{"formula": "gaseous Cu(acac)(PMe3)", "case": "name: (acetylacetonato)(trimethylphosphine)copper", "xc": "binary-encounter-Bethe (BEB) theory on Hartree-Fock orbitals with an ωB97M-V threshold", "remark": "not checked against measurements; its ionization threshold is unsure", "total ionization cross section at an incident electron energy of 50 eV [Å²]": 25.4, "total ionization cross section at an incident electron energy of 70 eV [Å²]": 27.8, "total ionization cross section at an incident electron energy of 100 eV [Å²]": 28.0, "total ionization cross section at an incident electron energy of 200 eV [Å²]": 23.6, "total ionization cross section at an incident electron energy of 500 eV [Å²]": 14.7, "total ionization cross section at an incident electron energy of 1000 eV [Å²]": 9.16}
{"formula": "nickel monoaluminide (NiAl)", "sg": "Pm-3m, #221", "case": "boron atoms randomly occupying aluminum lattice sites, 24% of Al sites, equivalent to 11.8 per 100 total lattice sites, no thermal vibrations, isotropic average", "xc": "r2SCAN + Kubo-Greenwood on PBEsol geometries", "remark": "the lattice partly rebuilt itself on relaxing; not fully relaxed", "ρ_res [μΩ-cm]": 79.2, "concentration-normalised residual resistivity of the defects [μΩ cm per % of sites]": 6.7}
{"formula": "Si-doped anatase TiO2 (I41/amd) with 3.12% of the Ti sites substituted (9.1×10²⁰ cm⁻³)", "case": "without spin-orbit coupling, periodic arrangement of neutral dopant atoms, undoped bulk r2SCAN cell dimensions", "xc": "TASK on r2SCAN geometries", "remark": "not checked against measurements", "doped-to-undoped conduction band velocity ratio at the filling level for one electron per dopant, corrected for supercell band folding": 0.97, "conduction-band unfolding weight at the nominal Fermi energy for one electron per impurity [%]": 91, "Si character of the conduction band at the Fermi level corresponding to one electron per dopant [%]": 0.0, "CB weight on replaced host atom (undoped, at E_F for n = N_dopant) [%]": 3.0}
{"formula": "an O vacancy with added N near the interface of amorphous Al2O3 on β-Ga2O3(-201)", "case": "0.7 Å into the amorphous Al2O3 from interface 2", "xc": "DFT-HSE06", "remark": "one site in one model; this method missed its lab check", "isotropic hyperfine coupling constant A_iso of the 14N nucleus with the most spin density, charge state 0 [MHz]": 27.6}
{"formula": "LaCl3(10-10)", "case": "ligand transfer Cl* + Al(CH3)3 → CH3* + AlCl(CH3)2, which hands CH3 to a top La atom (originally bonded to 8 Cl), 1.96 nm² cell", "xc": "r2SCAN+rVV10", "remark": "not checked against measurements", "adsorption energy of the reactant in the initial state, negative when bound [eV]": -1.00, "reaction energy ΔE = E(separated products) − E(separated reactants) [eV]": 1.00, "ΔE_rxn (separated reactants → adsorbed products, before desorption) [eV]": 0.38, "energy change on desorption of the gaseous product [eV]": 0.62}
{"formula": "amorphous indium zinc oxide with an atomic In:Zn ratio of 2:1", "case": "In atom (bonded to 5 O; 3.59 Å from the defect) at interstitial H (charge -1; as a hydroxyl; nearest metals Zn at 2.4 Å, In at 2.5 Å, Zn at 2.6 Å, In at 2.8 Å and In at 3.1 Å)", "xc": "DFT-r2SCAN", "remark": "such values missed their lab check, which had only other elements; a learned potential made the glass; metals trap two of the electrons, and in HSE06 such forms are almost never as stable as charge +1; includes a lasting rearrangement of the glass", "¹¹⁵In quadrupolar coupling constant C_Q [MHz]": -90, "η_Q": 0.31}
{"formula": "the reaction CH3CO* → CH3* + CO* on Rh(100)", "xc": "rev-vdW-DF2", "length of the breaking C-C bond at the TS [Å]": 1.98, "magnitude of the TS imaginary frequency with the slab atoms held fixed [1/cm]": 411, "net Bader charge of the adsorbate at the transition state [e]": -0.47, "ZPVE correction to the forward barrier height [eV]": -0.08}
{"formula": "hydroxylated α-Al2O3(0001) slab carrying 15.3 bridging OH groups per square nanometer of surface", "case": "Ru atom (in a molecule with no bond to the surface; bonded to 7 C) of intact adsorbed tricarbonyl(1,3-cyclohexadiene)ruthenium, coverage 0.73 × 10¹⁴ cm⁻²", "xc": "HSE06 ΔSCF on r2SCAN+rVV10 geometries", "remark": "not checked against measurements; less sure for a transition metal in a compound", "core-level Ru 3d5/2 binding-energy shift (relative to Ru bonded to 7 C in gaseous Ru(chd)(CO)3) [eV]": -0.85}
{"formula": "amorphous Al2O3/amorphous InGaZn4O7 heterostructure", "case": "O vacancy with added S (charge +6; 0.9 Å into the amorphous Al2O3 from the interface; nearest its centre are S at 0.0 Å, O at 1.5 Å and O at 1.5 Å) in a stack", "xc": "PBEsol on HSE06 geometries", "remark": "atoms' shifts narrowly missed their lab check; one small model of the interface; includes a wider rearrangement of the stack; an unsure alignment; atoms move off their sites; the passivant doesn't stay bonded at the defect", "change in O 1s binding energy on introducing the defect (initial-state model, single-atom value, 2nd highest among 3 kinds of site 3.0 Å from the defect centre) [eV]": 1.10, "defect-induced chemical shift of the oxygen 1s binding energy (initial state, one atom, highest value among 3 environments at 3.0 Å from the defect centre) [eV]": 1.21, "initial-state shift in the 2p binding energy of one zinc atom caused by the defect centered 3.0 Å away [eV]": 1.58, "defect-induced initial-state Al 2p binding-energy shift for one atom 3.0 Å from the defect center (lower-valued of 2 site types at that distance) [eV]": 1.57, "defect-induced Al 2p core-level binding energy shift (initial-state approximation, single atom at 3.0 Å from the defect centre, higher-valued of 2 groups there) [eV]": 1.88, "initial-state shift in the 1s binding energy of one oxygen atom caused by the defect centered 3.3 Å away [eV]": 1.83}
{"formula": "β-phase Si3N4(0001) at coverages of 6.0 NH2 nm⁻² and 6.0 NH nm⁻²", "case": "reaction N-Ti(NMe2)3* + N2H4 → N-Ti(NMe2)2(NHNH2)* + HNMe2 (co-reactant's ligand exchange; following N-H* + Ti(NMe2)4 → N-Ti(NMe2)3* + HNMe2; the grafted Ti is bonded to one NH of the surface), lateral cell size 1.50 nm²", "xc": "r2SCAN+rVV10", "pre-reaction HOMO level of the slab relative to E_vac [eV]": -4.21, "E_LUMO − E_vac of the slab before reaction [eV]": -1.38, "change in the supercell dipole moment along the outward surface normal from the pre-reaction surface to the TS [e Å]": 0.09}
{"formula": "amorphous 1:3:6 indium-gallium-zinc oxide", "case": "O atom (bonded to 2 Ga and 1 Zn; 2.73 Å from the defect) at an O vacancy holding one H (charge +1; as H on metal; the missing O was bonded to 2 Ga and 1 Zn; nearest metals Ga at 1.8 Å, Ga at 1.8 Å, Zn at 2.6 Å, Zn at 3.2 Å and Ga at 3.4 Å)", "xc": "DFT-r2SCAN", "remark": "such values missed their lab check; a learned potential made the glass", "¹⁷O C_Q [MHz]": 4.94, "η_Q": 0.27}
{"formula": "hydroxyl-covered monoclinic HfO2(-111) with OH densities of 2.3 nm⁻² (terminal) and 2.3 nm⁻² (bridging)", "case": "Hf atom (in C9H23HfN3; bonded to 3 N, and to 2 O of the surface) of the adsorbed product of the step O-Hf(NEtMe)3* + O → O-Hf(NEtMe)2(NMeCHMe)* + OH (earlier: Hf(NEtMe)4 binds at O-H and loses NEtMe as HNEtMe), coverage 0.76 × 10¹⁴ cm⁻²", "xc": "HSE06 ΔSCF on r2SCAN+rVV10 geometries", "remark": "its lab check passed, but had no case like this; the product may have lower forms; less sure for a transition metal in a compound", "XPS chemical shift of Hf 4f7/2 from the substrate component [eV]": -1.09}
{"formula": "gaseous Co(CH3)(CO)3", "xc": "ωB97M-V//ωB97X-D3(BJ)", "spin-state energy of the triplet with respect to the singlet [kJ/mol]": 3.8}
{"formula": "rutile tin dioxide", "case": "pair made of Al incorporated on the Sn sublattice and Ta incorporated on the Sn sublattice (Al_Sn–Ta_Sn), charge +1, spin 1/2, about Cs symmetry, nucleus: Sn with 6 O at 2.03 to 2.25 Å, 2.25 Å from the atom with the most spin", "xc": "PBEsol on HSE06 geometries", "integrated spin magnetization in the atom's Voronoi volume [electrons]": -0.005}
{"formula": "orthorhombic antimony selenide", "sg": "Pnma, #62", "case": "Ag at an interstitial site (Ag_i), under the most favourable growth conditions for the dopant, Δμ_Ag = 0 eV relative to the elemental phase", "xc": "r2SCAN+rVV10 with HSE06 band edges", "remark": "a lower state may be missing; not checked against measurements", "defect formation energy at the valence band maximum (q = +3) [eV]": -0.63, "defect formation energy at the valence band maximum (q = +2) [eV]": -0.05, "defect formation energy at the valence band maximum (q = +1) [eV]": -0.17, "defect formation energy at the valence band maximum (q = 0) [eV]": 1.11, "defect formation energy at the valence band maximum (q = -1) [eV]": 1.98, "defect formation energy at mid-gap [eV]": 0.53}
{"formula": "clean Co(0001)", "case": "surface Co atom (bonded to 9 Co, and to P of the adsorbate; level with the adsorbate-free surface's top heavy atom; one of 3 alike) beside reacted PCl3 (split into P (on Co) and 3 × Cl (on Co)), coverage 1.19 × 10¹⁴ cm⁻²", "xc": "RPBE ΔSCF on r2SCAN+rVV10 geometries", "remark": "its lab check passed, but had no case like this; its calibration, in a metal, may not carry over; other products may be lower; about the mean of a spin-split line", "Co 2p3/2 BE (vs. E_F, one-point calibration to experiment) [eV]": 778.23}
{"formula": "aqueous cleavage of the Si-Si bond of SiF2-Si on an edge of a ten-atom cage cut from silicon and capped with H, as on a (100) face (a cluster model of silicon) by acid hydrolysis with H3O⁺", "case": "3 further explicit waters, etchant at 1 mol/L, a second alternative to the lowest path found, direct path with no adduct", "xc": "LC-ωPBE-D3(BJ)/SMD//B3LYP-D4", "remark": "this method missed its lab check; probably too high, as the hydronium must stay beside the bond", "effective activation Gibbs energy at 25 °C (maximum rise above the lowest preceding minimum, reactants included) [kJ/mol]": 154.6}
{"formula": "Ge(110) surface with each topmost Ge atom bonded to one H atom", "case": "etch step (*Ge)(*GeH)2Ge• + CF3I(g) → (*Ge)(*GeH)2GeI + CF3(g) (the dangling bond taking I from CF3I), 1.36 nm² slab model", "xc": "r2SCAN+rVV10", "zero-point vibrational energy (ZPVE) correction to the pre-reaction adsorption energy [eV]": 0.01, "zero-point energy correction to the reaction energy from separated reactants to separated products [eV]": -0.02}
{"formula": "gas-phase dissociative ionization e⁻ + GaH2(hmds) → GaH(hmds)⁺ + H + 2 e⁻", "case": "hmds: bis(trimethylsilyl)amido", "xc": "B2GP-PLYP-D3(BJ)//ωB97X-D3(BJ)", "remark": "not checked against measurements", "thermodynamic energy threshold E_thr at 0 K [eV]": 9.13}
{"formula": "wurtzite AlN", "sg": "P63mc", "case": "Si on N's site, charge +1, 2 unpaired electrons, no free-carrier scattering, 1e20 defects/cm³", "xc": "PBEsol (partly with r2SCAN force constants) + T-matrix and Boltzmann transport", "remark": "the same calculation in r2SCAN missed its lab check on dopants that give free carriers; leaves out scattering by the defect's spin or reorientation; from a small supercell, whose images affect the defect strongly; sensitive to a small gap between the defect's levels", "mean phonon-defect scattering rate τ⁻¹ at 2 THz from the mass perturbation V_M alone [ns⁻¹]": 0.037, "mean phonon-defect scattering rate τ⁻¹ at 3 THz from the mass perturbation V_M alone [ns⁻¹]": 0.20, "mean phonon-defect scattering rate τ⁻¹ at 4 THz from the mass perturbation V_M alone [ns⁻¹]": 0.71, "mean phonon-defect scattering rate τ⁻¹ at 6 THz from the mass perturbation V_M alone [ns⁻¹]": 6.0, "mean phonon-defect scattering rate τ⁻¹ at 8 THz from the mass perturbation V_M alone [ns⁻¹]": 12, "mean phonon-defect scattering rate τ⁻¹ at 12 THz from the mass perturbation V_M alone [ns⁻¹]": 8.8}
{"formula": "amorphous 3:2:1 indium-gallium-zinc oxide", "case": "Ga atom (bonded to 4 O; 3.88 Å from the defect) at interstitial H (charge -1; as H on metal; nearest metals In at 1.8 Å, In at 2.2 Å, Zn at 2.8 Å, In at 3.2 Å and Ga at 3.4 Å)", "xc": "DFT-r2SCAN", "remark": "such values missed their lab check; a learned potential made the glass; usually not the lowest form at this charge", "nuclear quadrupole coupling constant C_Q of ⁷¹Ga [MHz]": -15.8, "η_Q": 0.65}
{"formula": "the reactant complex of the gas-phase oxidative addition Rh(EtCp)(CO) + HBr → RhH(EtCp)Br(CO)", "case": "singlet", "xc": "r2SCAN-D4//ωB97X-D3(BJ)", "remark": "not checked against measurements", "ΔH(298 K) relative to separated reactants [kJ/mol]": -79.5}
{"formula": "TaN", "sg": "P-6m2", "case": "dissolved Zn, rich limits set by the pure elements or spontaneous vacancies, ignoring other compounds", "xc": "PBEsol on r2SCAN geometries", "remark": "not checked against measurements", "equilibrium activation energy for diffusion by the interstitial mechanism, relative to its most stable site (Ta-rich limit) [eV]": 8.39, "equilibrium activation energy for diffusion by the interstitial mechanism, relative to its most stable site (N-rich limit) [eV]": 11.05}
{"formula": "molybdenum phosphide (MoP)", "sg": "P-6m2, #187", "case": "Pd incorporated on the Mo sublattice (Pd_Mo), rich limits from the elemental reference phases or the onset of spontaneous vacancy formation, neglecting secondary compound phases", "xc": "DFT-r2SCAN", "remark": "not checked against measurements", "solution energy of Pd under Mo-rich conditions, relative to bulk Pd [eV]": 1.77, "solution energy of Pd under P-rich conditions, relative to bulk Pd [eV]": 0.35}
{"formula": "gaseous Hf(CH2Ph)Cl3", "case": "name: (benzyl)trichlorohafnium", "xc": "G0W0@ωB97X-D3(BJ)//ωB97X-D3(BJ)", "remark": "not checked against measurements", "negative of the energy of occupied level 1 relative to vacuum, counted from the highest, degenerate levels grouped [eV]": 8.6, "negative of the energy of occupied level 2 relative to vacuum, counted from the highest, degenerate levels grouped [eV]": 9.9, "negative of the energy of occupied level 3 relative to vacuum, counted from the highest, degenerate levels grouped [eV]": 10.9, "negative of the energy of occupied level 4 relative to vacuum, counted from the highest, degenerate levels grouped [eV]": 11.3, "negative of the energy of occupied level 5 relative to vacuum, counted from the highest, degenerate levels grouped [eV]": 11.6, "negative of the energy of occupied level 6 relative to vacuum, counted from the highest, degenerate levels grouped [eV]": 12.1}
{"formula": "Q³ α-cristobalite SiO2(101) surface (4.9 SiOH nm⁻²)", "case": "band of the Mo-C stretch of CH3 bonded to Mo (one mode per cell) at the reacting site after the step O-MoCl4* + AlMe3 → O-MoMeCl3* + AlMe2Cl (earlier: MoCl5 binds at O-H and loses Cl as HCl), A_cell = 1.6 nm²", "xc": "rev-vdW-DF2", "remark": "not checked against measurements; the product may have lower forms", "I_IR per cell (E ⊥ surface) [km/mol]": 9.7}
{"formula": "bare Mo(110)", "case": "band of the antisymmetric Mo-C stretch of C bonded to three Mo, O and W (the 3rd highest in wavenumber of 3 such; one mode per cell) at the reacting site after the step W(CO)6 → W(CO)5* + CO*, 1.1 nm² cell", "xc": "r2SCAN+rVV10", "remark": "not checked against measurements; the product may have lower forms", "I_IR per cell (E ⊥ surface) [km/mol]": 0.2}
{"formula": "hydroxyl-covered anatase TiO2(001) with a terminal OH density of 4.7 × 10¹⁴ cm⁻²", "case": "C atom (bonded to 3 H and C) of intact adsorbed MeCHO, coverage 0.78 × 10¹⁴ cm⁻²", "xc": "r2SCAN ΔSCF on r2SCAN+rVV10 geometries", "remark": "the real surface's full reconstruction is left out; at best metastable, as a reacted form is lower", "C 1s binding energy (referenced to the vacuum level of the adsorbate-free surface, calibrated to one measured line) [eV]": 291.24}
{"formula": "Ga3AlP4", "sg": "P-43m", "case": "interstitial Ar, an ordered alloy, with the pure elements as reservoirs", "xc": "DFT-HSE06", "remark": "a lower state may be missing; not checked against measurements", "defect formation energy at mid-gap [eV]": 5.83, "equilibrium charge state for a mid-gap Fermi level [e]": 0.00, "defect formation energy at the valence band maximum (q = +2) [eV]": 4.57, "defect formation energy at the valence band maximum (q = 0) [eV]": 5.83}
{"formula": "gas-phase ligand exchange between Ga(CH3)3 and BBr3 to form Ga(CH3)2Br and BBr2CH3", "xc": "ωB97M-V//ωB97X-D3(BJ)", "Eckart transmission coefficient for the highest-energy transition state at 100 °C": 1.1, "Eckart transmission coefficient for the highest-energy transition state at 200 °C": 1, "Eckart transmission coefficient for the highest-energy transition state at 300 °C": 1, "Eckart transmission coefficient for the highest-energy transition state at 400 °C": 1}
{"formula": "shorted capacitor of polar (Pca21) Hf0.5Zr0.5O2 (001) on Ti-ended TiN(111) and under Ir(111)", "case": "8 cation planes thick, ordered alloy, rock-salt TiN and fcc Ir strained to fit the film, abrupt single-domain model, polarization counted from cubic fluorite", "xc": "LDA on r2SCAN+rVV10 geometries", "remark": "not checked against measurements; the top electrode is strained by up to 6.9%; such voltages were far off in lab checks, mostly with the wrong sign", "built-in voltage V_bi (top minus bottom electron barrier, D = 0) [V]": 1.46}
{"formula": "bare Ru(0001)", "case": "surface Ru atom (bonded to 9 Ru, and to Hf of the adsorbate; 0.1 Å below the adsorbate-free surface's top heavy atom) beside intact adsorbed Hf(OiPr)4, coverage 0.63 per nm²", "xc": "r2SCAN+rVV10", "length of the shortest ruthenium–ruthenium bond [Å]": 2.53, "largest bonded Ru–Ru distance [Å]": 2.88, "d(Ru–Hf_ads) [Å]": 2.57}